{"compound": "BaHfIr", "space_group": "P4/nmm", "method": "r2SCAN", "optical dielectric constant (real part, 633 nm)": -1.7, "absorptive part ε2 of the complex permittivity for 633 nm light": 19}
{"compound": "CaGeS2", "space_group": "Pmc21, no. 26", "method": "r2SCAN", "Vzz at the Ca nucleus [×10²¹ V/m²]": 1.83, "Ca quadrupolar asymmetry parameter ηQ": 0.50, "modulus of the calcium nuclear quadrupole coupling e²Qq/h [MHz]": 1.81, "highest NQR transition frequency for Ca [MHz]": 0.377, "Vzz at the Ge nucleus [×10²¹ V/m²]": -13.1, "Ge quadrupolar asymmetry parameter ηQ": 0.06}
{"compound": "MgPdCuGa", "space_group": "F-43m, no. 216", "method": "r2SCAN", "ħω_p (intraband, unscreened) [eV]": 8.31, "lowest plasmon energy ħω_pl [eV]": 2.33, "spectral width of the transmission window above the plasmon [eV]": 0.00, "plasmonic FOM (−Re ε/Im ε) at 633 nm": 6.4, "total solar absorptance of an opaque surface [%]": 23, "visible light transmittance of a 10 nm film [%]": 74}
{"compound": "AlVW2O8", "space_group": "P2/c, no. 13", "method": "r²SCAN+U shifted to the HSE06 gap", "principal refractive index at 589 nm (axis close to the bc-plane normal)": 2.57, "n (E ∥ b, λ = 589 nm)": 2.45, "refractive index n for 589 nm light polarised at 9° to the c axis": 2.79}